Computed values

Formula; Space group; Case; Theory; Remark; Result
Mg2RuH6; Fm-3m, #225; at 12 GPa; HSE; -; "lattice constant a 6.331 Å; density 4.077 g/cm³; mean distance to the nearest neighbour 1.783 Å; shortest distance from Mg to its first shell of neighbours 2.239 Å; longest distance from Mg to its first shell of neighbours 2.239 Å; change in volume -10.82 %"
CoPt6In; P4/mmm, #123; -; GGA-PBEsol; not the ground state; "lattice constant a 3.908 Å; lattice constant c 7.869 Å; density 18.58 g/cm³; mean distance to the nearest neighbour 2.715 Å"
AsSe2; C2, #5; -; HSE06+D3; -; "lattice constant a 15.21 Å; lattice constant b 4.245 Å; lattice constant c 12.21 Å; density 4.667 g/cm³; mean distance to the nearest neighbour 2.366 Å; β of the conventional cell 122.8 °"
MnFe3Ni12; P4/mmm; +0.5% uniaxial strain along [110]; GGA-PBEsol; -; "lattice constant a 3.504 Å; lattice constant c 13.93 Å; density 8.994 g/cm³; mean distance to the nearest neighbour 2.458 Å; shortest distance from Ni to its first shell of neighbours 2.448 Å; longest distance from Ni to its first shell of neighbours 2.496 Å"
VSn2PtSe8; P3m1, #156; -1.6% uniaxial strain parallel to [0001]; rVV10; -; "lattice constant a 3.833 Å; lattice constant c 22.68 Å; density 6.420 g/cm³; mean distance to the nearest neighbour 2.668 Å; shortest distance from V to its first shell of neighbours 2.587 Å; longest distance from V to its first shell of neighbours 2.614 Å"
BaSrBi4O12; C2/m, #12; (001) biaxial strain, ε = -0.8%; r²SCAN; -; "lattice constant a 12.36 Å; lattice constant b 9.636 Å; lattice constant c 5.637 Å; density 6.915 g/cm³; mean distance to the nearest neighbour 2.166 Å; shortest distance from Bi to its first shell of neighbours 2.099 Å"
Mg8SSe7; P3m1; -3% biaxial strain in the (0001) plane; HSE; -; "lattice constant a 4.070 Å; lattice constant c 27.77 Å; density 3.249 g/cm³; mean distance to the nearest neighbour 2.516 Å; shortest distance from Mg to its first shell of neighbours 2.441 Å; longest distance from Mg to its first shell of neighbours 2.568 Å"
Zr3Hf3GeSi2; P-62m, #189; -; r²SCAN; -; "lattice constant a 7.331 Å; lattice constant c 3.761 Å; density 8.896 g/cm³; mean distance to the nearest neighbour 2.770 Å"
PbCd3Se2S2; P1, #1; Cm-type order, 54% pairs of dissimilar atoms; GGA-PBEsol; -; "lattice constant a 4.314 Å; lattice constant b 6.992 Å; lattice constant c 7.781 Å; density 5.931 g/cm³; mean distance to the nearest neighbour 2.595 Å"
SnSiTe3; P-31m, #162; (0001) biaxial strain, ε = +1.5%; r2SCAN+rVV10; -; "lattice constant a 7.221 Å; lattice constant c 7.108 Å; density 5.480 g/cm³; mean distance to the nearest neighbour 2.599 Å; shortest distance from Si to its first shell of neighbours 2.323 Å; longest distance from Si to its first shell of neighbours 2.524 Å"
NaSrZrBiO6; F-43m, #216; -; r²SCAN; -; "lattice constant a 8.266 Å; density 5.960 g/cm³; mean distance to the nearest neighbour 2.236 Å"
Ti3W2Rh; P4/mmm, #123; -; r²SCAN; -; "lattice constant a 3.125 Å; lattice constant c 9.512 Å; density 10.98 g/cm³; mean distance to the nearest neighbour 2.717 Å"
Sc8Fe3RuPd4; I4/mmm, #139; at 6 GPa; r²SCAN; -; "lattice constant a 6.339 Å; lattice constant c 12.61 Å; density 6.907 g/cm³; mean distance to the nearest neighbour 2.701 Å; shortest distance from Sc to its first shell of neighbours 2.665 Å; longest distance from Sc to its first shell of neighbours 3.357 Å"
IrAl8; I4/mmm; -1.5% biaxial strain in the (110) plane; r²SCAN; -; "lattice constant a 8.344 Å; lattice constant c 3.861 Å; density 5.044 g/cm³; mean distance to the nearest neighbour 2.697 Å; shortest distance from Al to its first shell of neighbours 2.684 Å; longest distance from Al to its first shell of neighbours 2.893 Å"
C4O2Se4; P21/c, #14; at 1.5 GPa; HSE06+D3; -; "lattice constant a 3.952 Å; lattice constant b 11.55 Å; lattice constant c 7.887 Å; density 3.666 g/cm³; mean distance to the nearest neighbour 1.498 Å; shortest distance from O to its first shell of neighbours 1.203 Å"
Ga2Al4N3As3; Cm, #8; -; r²SCAN; -; "lattice constant a 13.38 Å; lattice constant b 3.552 Å; lattice constant c 8.436 Å; density 4.418 g/cm³; mean distance to the nearest neighbour 2.083 Å; β of the conventional cell 105.4 °"